Formula & Space group & Case & Functional & Remark & Phonon-limited basal-plane resistivity at 300 K [μΩ cm] & Phonon-induced electrical resistivity in the c direction at 300 K [μΩ cm] & Electron-phonon coupling strength λ & 300 K electron mean free path [nm] & expt. \\
\hline
TiCoSi & P63mc & - & DFT (r2SCAN) & - & 74.99 & 76.83 & 0.802 & 2.509 & - \\
Pd₂LaBa & P4/mmm & - & DFT (r2SCAN) & - & 23.92 & 38.77 & 0.404 & 7.202 & - \\
Ta₂GeB & P6₃/mmc & - & DFT (r2SCAN) & - & 36.32 & 11.30 & 0.427 & 6.599 & - \\
Mo4Al3 & I4/mmm & - & DFT (r2SCAN) & - & 50.76 & 167.1 & 0.903 & 3.806 & - \\
Cu₅Ir & R32 & - & DFT (r2SCAN) & - & 8.198 & 11.84 & 0.142 & 15.26 & - \\
Ag₃Pd & P6₃/mmc & - & DFT-PBEsol & - & 2.131 & 1.974 & 0.094 & 50.61 & - \\
LaMg₄Si₃ & P4/mmm & at the lattice parameters of Mg₄LaGa₃ & DFT-PBEsol & - & 49.42 & 21.53 & 0.265 & 8.690 & - \\
Al₃NiTa₂ & P6₃/mmc & at a pressure of 5 GPa & DFT-PBEsol & - & 28.98 & 7.754 & 0.123 & 16.32 & - \\
body-centered tetragonal indium & - & +2% strain along [001], no Poisson relaxation & DFT-PBEsol & - & 8.216 & 8.151 & 0.892 & 9.486 & unstrained In (I4/mmm): resistivity = 8.33 μΩ cm (in the basal plane, 298 K); unstrained In (fct, I4/mmm): electron–phonon coupling constant = 0.834 (tunnelling spectroscopy); unstrained In (tetragonal, I4/mmm): resistivity = 8 μΩ cm (single crystal, along c, 298 K) \\
Ni₆HfGe & P6̄m2 & - & DFT (r2SCAN) & - & 54.59 & 15.22 & 0.205 & 6.390 & - \\
Ta3Mo4 & R3m & - & DFT (r2SCAN) & - & 6.105 & 6.881 & 0.231 & 16.12 & - \\
ZnCaGeH & P4/nmm & - & DFT-PBEsol & - & 14.40 & 35.18 & 0.419 & 9.219 & - \\
Zn₃Ta & P6̄m2 & - & DFT (r2SCAN) & - & 20.90 & 55.28 & 0.928 & 5.296 & - \\
Ti2Ru4RhAl3 & P4mm & - & DFT (r2SCAN) & - & 14.19 & 19.04 & 0.327 & 9.829 & - \\
Al₂CuV & P4/mmm & at the lattice parameters of VPtAl₂ & DFT-PBEsol & - & 12.57 & 9.813 & 0.142 & 15.87 & - \\
Cu₂Sc₃Mg & P4/mmm & at the lattice parameters of MgSc₃Ru₂ & DFT-PBEsol & - & 30.40 & 43.43 & 0.400 & 4.643 & - \\
Ga₂Cu₂MgSr & P3̄m1 & at the lattice parameters of SrMgAu₂Ga₂ & DFT (r2SCAN) & - & 11.97 & 149.9 & 0.417 & 9.212 & - \\
RhBaAs₂ & R3̄m & - & DFT (r2SCAN) & - & 30.69 & 80.48 & 0.588 & 5.306 & - \\
Al₂GaPtCa & I4mm & - & DFT (r2SCAN) & - & 12.63 & 11.39 & 0.383 & 10.55 & - \\
ZrHfCSe & R3m & - & DFT-PBEsol & doubtful & 26.34 & 48.66 & 0.098 & 25.65 & - \\
InRh₄ZrMg₂ & P4/mmm & - & DFT (r2SCAN) & - & 6.859 & 5.887 & 0.089 & 39.12 & - \\
Mo₂NbC₂ & R3̄m & - & DFT (r2SCAN) & - & 22.33 & 35.58 & 0.778 & 3.446 & - \\
AuZn & R3̄m & (2,2) superlattice & DFT-PBEsol & - & 7.293 & 9.465 & 0.437 & 12.46 & AuZn (Pm-3m): resistivity = 7.9 μΩ cm (298 K) \\
Al₄CuAg & R3̄m & at the lattice parameters of RuCuAl₄ & DFT (r2SCAN) & - & 5.416 & 5.981 & 0.312 & 18.85 & - \\